Simulation summary

Pt2CoAl4 (space group P4/mmm) / MACE-MPA-0 (machine-learned potential) (remark: without LO-TO splitting) / highest optical phonon frequency at Γ 349 1/cm
tetragonal Ni6TiSi (space group P4/mmm, no. 123), constrained to the VNi6Si lattice / MS0 / DOS near EF (about ±0.2 eV) 0.465 states/eV per atom
trigonal NaCsFrSb (space group P-3m1, no. 164) / r²SCAN (remark: doubtful) / hole effective mass (harmonic mean over directions) 2.522 m_0
tetragonal Ni2Mo3Nb3 (space group P4mm, no. 99) / MACE-MPA-0 (machine-learned potential) / lowest ω_opt(Γ) (< 0 if imaginary) 88.94 1/cm